At the LAK on r²SCAN geometries level, an O atom (bonded to 3 Ga; 3.25 Å from the defect) at an O vacancy holding two H (charge +2; as one H on metal and a hydroxyl; the missing O was bonded to 2 Ga and 2 Zn; nearest metals Ga at 1.8 Å, Zn at 2.2 Å, Ga at 2.3 Å, Zn at 2.5 Å and Ga at 3.2 Å) in non-crystalline Ga-Zn oxide of metal composition Ga:Zn = 5:1 (remark: such values missed their lab check; a learned potential made the glass) shows a quadrupole coupling C_Q of ¹⁷O of 5.69 MHz.
At the rev-vdW-DF2//r²SCAN+rVV10 level, the removal of one surface atom as SiBr4(g) on otherwise bare NiSi(010) slab (Pnma, with b the smallest lattice parameter) carrying 14.2 Br adatoms per nm² (in-plane supercell area: 1.13 nm2) (remark: not checked against measurements; a rebuilt layer, which a real surface needn't reach; an upper bound; the starting surface has a lower form) shows a removal energy (at the easiest site found, with any ligands taken from the surface) of 0.10 eV.
According to r²SCAN with HSE06 band edges, an interstitial nickel atom in ordered Sc0.125Al0.875N (space group Cm) (alloy with ordered site occupancies) (remark: a lower state may be missing; a charge may not be stable) has a lowest stable charge of -2 e.
According to r²SCAN-D4/SMD//B3LYP-D4, the aqueous cleavage of the Si-O bond of Si(OH)3-OH by OH⁻ (1 M etchant, 3 more waters treated explicitly, associative channel) (remark: this method missed its lab check) has a Gibbs energy of the reactant complex relative to the separated reactants (25 °C) of -13.6 kJ/mol, a Gibbs energy of the first transition state relative to the separated reactants (Si-O forms, 25 °C) of 37.7 kJ/mol, a Gibbs energy of the intermediate relative to the separated reactants (adduct, 25 °C) of 13.5 kJ/mol, a Gibbs energy of the second transition state relative to the separated reactants (Si-O breaks, 25 °C) of 32.9 kJ/mol and a Gibbs energy of the product complex relative to the separated reactants (25 °C) of -16.3 kJ/mol.
According to ωB97X-D3(BJ), gaseous Ru(EtCp)Me(CO)2 (name: dicarbonyl(ethylcyclopentadienyl)(methyl)ruthenium) has a Hirshfeld charge on the Ru atom of 0.33 e, a Hirshfeld charge on the ethylcyclopentadienyl ligand of -0.01 e, a Hirshfeld charge on the methyl ligand of -0.19 e and a Hirshfeld charge on each carbonyl ligand of -0.07 e.
According to r²SCAN on r²SCAN+rVV10 geometries, an Al atom (in CH5AlN; bonded to N and C, and to 2 N of the surface) of the adsorbed product of the step N-AlMe2* + NH3 → N-AlMe(NH2)* + CH4 (earlier: AlMe3 monomer binds at N-H and loses Me as CH4) on AlN(10-10) with coadsorbed NH2 and H, one on each first-layer Al and N atom, respectively (adsorbate coverage of 1.08 per nm²) (remark: the product may have lower forms) has a Bader charge of Al (ground state) of 2.38 e, a Bader charge of Al (with the core hole, counting its charge) of 2.61 e and an adsorbate's gain of Bader electrons with the core hole (which overstates the charge transfer) of 0.39.
At the r²SCAN+rVV10 on rev-vdW-DF2 geometries level, an ordered monolayer of the amine C12H27N (R-NH2 → RNH2*, R = dodecyl) on clean Mo(110) (remark: this kind of calculation missed its lab check) shows a packing density with the lowest energy per molecule (out of 3.58, 4.09 and 4.77) of 3.58 molecules/nm².
According to HSE06, a Si atom (bonded to 2 O at 1.63 Å, 1 Ge at 2.34 Å and 1 Si at 2.34 Å; 0.6 Å into the Si0.5Ge0.5 from the Si0.5Ge0.5/SiO2 interface at the channel's upper face) in a stack of HfO2/SiO2/strained-Si0.5Ge0.5(001) stack (Si in-plane lattice parameter) (remark: one small model of the interface; the alloy is an ordered stand-in) has an intrinsic-atomic-orbital (IAO) charge of Si (ground state) of 1.09 e.
At the HSE06 on r²SCAN geometries level, an O atom (bonded to 2 In and 1 Ga; 3.38 Å from the defect) at interstitial H (charge -1; as H on metal; nearest metals In at 1.9 Å, In at 1.9 Å, Ga at 2.8 Å, Ga at 2.8 Å and Zn at 3.2 Å) in non-crystalline InGaZnO4 (remark: such values missed their lab check; a learned potential made the glass; usually not the lowest form at this charge; includes a lasting rearrangement of the glass) shows a quadrupole coupling C_Q of ¹⁷O of 4.45 MHz.
According to PBE0-D3(BJ)/SMD//B3LYP-D4, the aqueous-phase reaction of H3PO4 with the cyclic silicon nitride cluster Si(OH)2NH(SiH2NH)2 that breaks the Si–N bond of Si(OH)2-NH (1 M etchant, 3 more waters treated explicitly, associative channel) (remark: this method missed its lab check; ωB97M-V's Si-N barriers are far below those from measured etch rates) has a Gibbs energy barrier at 25 °C (largest rise from the reactants or any minimum reached first) of 27.3 kJ/mol and a log10 of the Eyring rate per bond in s⁻¹ (25 °C, 1 mol/L of etchant) of 8.0.
According to rev-vdW-DF2, the band of the bend of CH bonded to two C and Hf (mixed with the C-C stretch of CH bonded to two C and Hf; the 3rd highest in wavenumber of 5 such; 6 modes per cell) at the reacting site after the step N-H* + Hf(MeCp)2Me(OMe) → N-Hf(MeCp)2(OMe)* + CH4 on β-phase Si3N4 (0001) surface with areal densities of 6.0 NH2/nm² and 6.0 NH/nm² (slab model with a cell area of 1.5 nm²) (remark: such values missed their lab check in r2SCAN+rVV10; the product may have lower forms) has a harmonic wavenumber (intensity-weighted mean) of 1052 cm-1.
At the HSE06-D3(BJ)//r²SCAN+rVV10 level, the etch step (*O)3ZrF + HF(g) → (*O)2ZrF2···*OH (HF adding across the Zr-O back bond; Zr in place of the reacting Si atom) on (101) surface of α-cristobalite SiO2 with a single-silanol density of 4.9 nm⁻² (lateral cell size: 1.63 nm²) (remark: r2SCAN+rVV10 missed its lab check on barriers; a lower adsorbed state, with the proton already passed, may exist; a lower path may exist) shows an activation barrier (from the adsorbed state) of 0.38 eV.
According to PBEsol, randomly placed interstitial O atoms in Rh (space group Fm-3m) (12.0 per 100 lattice sites) has a root-mean-square displacement of the atoms from their lattice sites of 0.21 Å, a largest principal strain against the perfect crystal at equal volume (in any cell, uncertain by up to 2 points) of 0.6 % and a mean number of Rh neighbors of an interstitial of 4.
At the scalar-relativistic MP2 level, an isolated Si⁰–Rh⁰ atom pair (lowest potential curve found, separated-atom asymptote set to zero) (remark: not checked against measurements) shows an interaction energy (0.5 Å apart) of 1177.5 eV, an interaction energy (0.6 Å apart) of 671.8 eV, an interaction energy (0.7 Å apart) of 406.8 eV, an interaction energy (0.8 Å apart) of 253.5 eV, an interaction energy (0.9 Å apart) of 157.8 eV and an interaction energy (1 Å apart) of 95.65 eV.
According to rev-vdW-DF2//r²SCAN+rVV10, the reaction Hf(NMe2)4 → C8H23HfN4* + H* (by C-H scission; Hf(NMe2)4 = tetrakis(dimethylamido)hafnium) at a full inhibitor layer of 1,2,4-triazole (bound by triazole → C2H3N3*; 3.8 per nm²), less one molecule per cell, on bare Ru(0001) (1.57 nm² cell) (remark: not checked against measurements; an unconfirmed saddle) has a transition-state energy (relative to the separated reactants) of -0.26 eV, an activation barrier (from the adsorbed state) of 0.54 eV and a shift of the transition-state energy by the inhibitor (inhibited less uninhibited surface, each at its best site) of 2.58 eV.
At the r²SCAN+rVV10 level, Br-substituted hydroxylated α-Al2O3(0001), initially 15.3 bridging OH per nm², with 0.7 per nm² of them replaced by Br (in-plane supercell area: 1.37 nm2) shows a shift of the vacuum level from the unmodified surface (against the potential deep in the slab) of 1.03 eV.
At the r²SCAN ΔSCF on r²SCAN+rVV10 geometries level, a C atom (bonded to H and 2 N; C-N 1.33 to 1.34 Å) of intact adsorbed 1,2,4-triazole on HfO2 (amorphous, 6.7 surface OH per nm²) (adsorbate coverage of 0.84 per nm²) (remark: its lab check passed, but had no case like this; one small patch, and a learned potential made the glass; less sure, as electrons probably drifted into a level that the hole pulls down) shows a core-level C 1s binding energy (from the vacuum level of the adsorbate-free surface, calibrated to one measured line) of 291.78 eV.
At the LAK ΔSCF on r²SCAN geometries level, an O atom (neighbours In at 2.01 Å (which has 4 O), In at 2.17 Å (6 O), In at 2.30 Å (6 O), Zn at 2.32 Å (5 O); 2.28 Å from the defect) at an O vacancy (charge +2; the missing O was bonded to 2 In and 1 Zn; nearest metals Zn at 2.0 Å, In at 2.4 Å, In at 2.6 Å, In at 3.1 Å and Zn at 3.1 Å) in amorphous In-Ga-Zn-O (In:Ga:Zn = 4:2:3) (remark: not checked against measurements; a learned potential made the glass; without the cell's charged background, about 0.2 eV higher per unit of positive charge) shows a core-level O 1s binding-energy shift (relative to its element's mean in the defect-free film) of 0.14 eV.
At the r2SCAN level, C on Si's site in zinc-blende GeSi (space group F-43m) shows a Bader charge of the C atom (defect charge 0) of -1.19 e.
At the RPBE level, Ni2SrGe (space group P63/mmc) (remark: not checked against measurements) shows a Fermi surface area summed over both spins of 27.7 Å⁻², a mean Fermi velocity of 5.85 ×10⁵ m/s and a density of states at the Fermi level of 0.617 states/(eV atom).
According to rev-vdW-DF2, an ordered monolayer of the thiol C6H6S (R-SH → RS* + ½ H2, R = phenyl) on clean W(110) (2-molecule cell, 4.04 molecules/nm²) has a mean number of bonds to the surface of 3 per molecule and a mean bond length from the molecule's S to the surface's W of 2.45 Å.
At the LAK level, ZrTiTe4 (space group P2/m) (r2SCAN structure, axes b < c < a) (remark: without dispersion, so weakly bound layers or chains may lie too far apart) shows a product ρλ of resistivity and mean free path (constant mean free path, from the conductivity's mean over directions) of 59.5 ×10⁻¹⁶ Ω m².
At the ωB97M-V/SMD//B3LYP-D4 level, the second TS of H3PO4-promoted hydrolytic Si–N bond scission in aqueous Si(NH2)2(OH)-NH2 (a molecular model of silicon nitride) (3 further explicit waters, etchant at 1 mol/L, associative path; at this point: 2 H transfers) shows a Si-N Wiberg bond order (bond to the leaving group) of 0.47, an intrinsic atomic orbital charge on the central Si of 1.78 e and an intrinsic atomic orbital charge on the leaving N of -0.77 e.
At the ωB97M-V//ωB97X-D3(BJ) level, the protonolysis reaction Ga(CH3)3(g) + HCOOH(g) → Ga(HCOO)(CH3)2(g) + CH4(g) shows a Eckart tunneling factor at the highest transition state (100 °C) of 1, a Eckart tunneling factor at the highest transition state (200 °C) of 1, a Eckart tunneling factor at the highest transition state (300 °C) of 1 and a Eckart tunneling factor at the highest transition state (400 °C) of 1.
At the LDA level, polar o-HfO2 with 6.25% of the cations replaced by Sm and 1.56% of the O sites left vacant as compensation (no applied stress, one SQS realization with cell contents Hf30Sm2O63) shows a mean static permittivity (at fixed strain) of 21.5, a static permittivity along the long axis a (at fixed strain) of 19.1, a static permittivity along b (at fixed strain) of 23.2 and a static permittivity along the polar axis c (at fixed strain) of 22.2.
At the r2SCAN level, an O atom (bonded to 4 Zn; 2.86 Å from the defect) at an O vacancy holding one H (charge -1; as H on metal; the missing O was bonded to 1 In, 1 Ga and 2 Zn; nearest metals Zn at 1.6 Å, In at 1.6 Å, Zn at 2.1 Å, Zn at 2.4 Å and Ga at 2.9 Å) in amorphous In-Ga-Zn-O (In:Ga:Zn = 1:1:4) (remark: not checked against measurements; a learned potential made the glass; it may ionize in a larger cell; metals trap two of the electrons, and in HSE06 such forms are almost never as stable as charge +1; without the cell's charged background, about 0.2 eV higher per unit of positive charge; with the core hole its sign may differ) shows an initial-state O 1s binding-energy shift (relative to its element's mean in the defect-free film) of 0.21 eV and an initial-state O 1s binding-energy shift (relative to the same atom without the defect) of 0.19 eV.
According to a collision-limit estimate on CCSD(T)//PBE0-D3(BJ), the gas-phase reaction Sb(SiMe3)3 → Sb(SiMe3)2 + SiMe3 (remark: not checked against measurements) has a log10 of an upper bound on the high-pressure rate constant in s⁻¹ (200 °C) of -9.5, a log10 of an upper bound on the high-pressure rate constant in s⁻¹ (300 °C) of -4.2 and a log10 of an upper bound on the high-pressure rate constant in s⁻¹ (400 °C) of -0.6.
At the ωB97M-V//ωB97X-D3(BJ) level, gaseous CoCl2⁻ (anion of: cobalt dichloride) shows a ground-state spin multiplicity of 3.
At the transition-state theory on rev-vdW-DF2//r²SCAN+rVV10 level, the etch step (*Si)SiF3 + *Ge-F → *Si + *Ge + SiF4(g) (SiF4 leaving, with a neighbour's F; once the site has reacted with 2 F2; Ge in place of one of the site's Si neighbours) on Si(100)-(2×1), with one F on each dimer atom (1.18 nm² cell) (remark: r2SCAN+rVV10 missed its lab check on barriers) shows a log10 of the rate constant of crossing the barrier in s⁻¹ (25 °C) of 2.2, a log10 of the rate constant of crossing the barrier in s⁻¹ (250 °C) of 6.9 and a log10 of the rate constant of crossing the barrier in s⁻¹ (600 °C) of 9.4.
At the r2SCAN level, a molybdenum substitutional in carbon (space group Fd-3m) (net charge: -1, unpaired electrons: 1) (remark: rough, as its electronic state depends on the k-points; the force constants are rough) shows a stretching force constant between Mo and C (the 4 nearest C) of 29.7 eV/Å².
At the scalar-relativistic MP2 level, an isolated In⁰–Sb⁰ atom pair (head-on impact, CM-frame energies, lowest electronic state obtained) (remark: not checked against measurements; less sure, as one determinant describes the pair poorly) shows a distance of closest approach (at 300 eV) of 0.992 Å.
According to r²SCAN+SOC + Boltzmann transport with a constant relaxation time, rock-salt lutetium bismuthide (geometry optimized at the r²SCAN level) (remark: the same calculation in r2SCAN missed its lab check on Hall coefficients for a constant mean free path; without dispersion, so weakly bound layers or chains may lie too far apart; the mean Hall coefficient's sign depends on the scattering that is assumed) has an ordinary weak-field Hall coefficient at 295 K (negative if electron-like) of 7.53 ×10⁻¹⁰ m³/C.